Calculated properties

## Cu2Sc2S3Se (C2), at 0.5 GPa
DFT-PBEsol results
effective mass of electrons: 0.93 mₑ

## ζ-Ta4C3
DFT-PBE results
remark: doubtful: it includes the strain energy of another functional's geometry
formation energy: -0.67 eV atom⁻¹

## ordered Sn0.2Si0.3Ge0.5 (I-4m2, #119)
MACE-MPA-0 (machine-learned potential) results
minimum optical phonon frequency ω_min at the Γ point (imaginary modes negative): 45.26 cm^-1

## H2 Ti1 (Fm-3m, #225), lattice parameters set to ZrH2 values
DFT-PBE results
average distance from each atom to its closest neighbor: 2.082 angstrom
mean bond length between the Ti site and its 8 nearest neighbours: 2.082 angstrom